DFT results

1. tetragonal Ca$_3$SnO in P4/mmm: PBE0 calculated bandgap energy 0.86 eV